First-principles data

Formula; Theory; Remark; Result
57.8PbO–15.6Nb2O5–26.6HfO2 glass (mol%); r2SCAN with HSE06's shift; a learned potential made the glass; "calculated E_Tauc 3.45 eV; real part of the refractive index at 633 nm 2.240"
55GeO2–45BaO glass (mol%); r2SCAN+rVV10; a learned potential made the glass; "mass density ρm 4.945 g/cm^3; Young modulus 52.9 GPa; mean coordination of the cations 5.63; avg. bond length 2.378 Å; E_form -2.39 eV/atom"
58.7Al2O3–23.8SrO–17.5ZrO2 glass (mol%); r2SCAN; a learned potential made the glass; DC dielectric constant 9.93
Zr61Si31Cu8 glass; r2SCAN; a learned potential made the glass; "mass density ρm 5.965 g/cm^3; mean coordination number (MCN) 11.9; avg. bond length 3.030 Å; E_form -0.511 eV/atom"
69.1HfO2–27.8TiO2–3.1Nb2O5 glass (mol%); r2SCAN+rVV10; a learned potential made the glass; "mass density ρm 7.680 g/cm^3; Young modulus 136 GPa; mean coordination of the cations 6.18; avg. bond length 2.056 Å; E_form -3.55 eV/atom"
Ni82N12Mo6 glass; r2SCAN; a learned potential made the glass; "mass density ρm 8.600 g/cm^3; mean coordination number (MCN) 11.3; avg. bond length 2.459 Å; E_form 0.133 eV/atom"
amorphous Al35Si28Zr19Y18 oxynitride with 10% N; r2SCAN with HSE06's shift; a learned potential made the glass; "calculated E_Tauc 4.80 eV; real part of the refractive index at 633 nm 1.851"
amorphous Al63La37 oxynitride with 32% N; r2SCAN+rVV10; a learned potential made the glass; "mass density ρm 4.629 g/cm^3; Young modulus 117 GPa; mean coordination of the cations 5.01; avg. bond length 2.163 Å; E_form -2.74 eV/atom"
36Ta2O5–35Al2O3–29La2O3 glass (mol%); r2SCAN; a learned potential made the glass; calculated band gap (tail states included) 4.13 eV
50In2O3–46.2GeO2–3.8Ga2O3 glass (mol%); r2SCAN+rVV10; a learned potential made the glass; "mass density ρm 6.088 g/cm^3; Young modulus 96.6 GPa; mean coordination of the cations 5.26; avg. bond length 2.051 Å; E_form -1.79 eV/atom"
C58H42 glass (1.624 g/cm3); r2SCAN+rVV10; a learned potential made the glass; "Young modulus 81.3 GPa; mean coordination number (MCN) 3.28; avg. bond length 1.440 Å; E_form 0.118 eV/atom; p 3.0 GPa"
70.1SiO2–26.8CaO–3.1P2O5 glass (mol%); r2SCAN; a learned potential made the glass; DC dielectric constant 5.95
37Al2O3–34.2BaO–21.9SiO2–6.8SrO glass (mol%); r2SCAN; a learned potential made the glass; DC dielectric constant 10.4
amorphous Si20In10Te70; r2SCAN with HSE06's shift; "a learned potential made the glass; this method failed a lab check: Tauc gap, between like materials"; calculated E_Tauc 1.02 eV
amorphous Zn54Ga23In23 oxide; r2SCAN with HSE06's shift; a learned potential made the glass; real part of the refractive index at 633 nm 2.035
Ge24In19Te57 glass; r2SCAN; a learned potential made the glass; DC dielectric constant 26.4
Si0.81Mg0.19O1.576N0.156 glass; r2SCAN; a learned potential made the glass; DC dielectric constant 5.64
Fe38B22Co21Zr19 glass; r2SCAN; a learned potential made the glass; "mass density ρm 7.264 g/cm^3; mean coordination number (MCN) 11.8; avg. bond length 2.572 Å; E_form -0.0966 eV/atom"
Ge33Te45Se22 glass; r2SCAN; a learned potential made the glass; DC dielectric constant 21.4
Ge32Si17Se30S21 glass; r2SCAN; a learned potential made the glass; DC dielectric constant 12.2
amorphous Ge60Zn40 oxide; r2SCAN; a learned potential made the glass; DC dielectric constant 9.80
amorphous Bi25Zr25Hf6Te44 oxide; r2SCAN with HSE06's shift; a learned potential made the glass; "calculated E_Tauc 3.75 eV; real part of the refractive index at 633 nm 2.134"
amorphous Ge23Sb18Se41Te18; r2SCAN+rVV10; a learned potential made the glass; "mass density ρm 5.071 g/cm^3; Young modulus 21.7 GPa; mean coordination number (MCN) 2.71; avg. bond length 2.587 Å; E_form -0.118 eV/atom"
Hf0.62Mg0.17Zr0.15Si0.06O1.544N0.191 glass; r2SCAN; a learned potential made the glass; DC dielectric constant 19.5
41.8In2O3–58.2ZnO glass (mol%); r2SCAN with HSE06's shift; a learned potential made the glass; real part of the refractive index at 633 nm 2.173
Al0.7La0.3O0.879N0.414 glass; r2SCAN with HSE06's shift; a learned potential made the glass; "calculated E_Tauc 4.21 eV; real part of the refractive index at 633 nm 1.977"
Si20Ge5Te41.2Se33.8 glass; HSE06; a learned potential made the glass; calculated electronic gap not counting tail states 1.97 eV
amorphous Si58Ta28Y14 oxide; a learned potential; -; "ρ_mass 4.032 g/cm^3; atomic density 66.27 atoms/nm³; average cation CN 4.695"
amorphous Hf55Nb39La6 oxide; r2SCAN; a learned potential made the glass; DC dielectric constant 21.4
36.7Ta2O5–30Al2O3–21.7HfO2–11.7SiO2 glass (mol%); r2SCAN+rVV10; a learned potential made the glass; "mass density ρm 6.115 g/cm^3; Young modulus 101 GPa; mean coordination of the cations 5.05; avg. bond length 1.907 Å; E_form -3.14 eV/atom"
As35Ge23Se42 glass; r2SCAN with HSE06's shift; a learned potential made the glass; real part of the refractive index at 1550 nm 3.094
amorphous Si51Ca49 oxide; r2SCAN; a learned potential made the glass; DC dielectric constant 8.44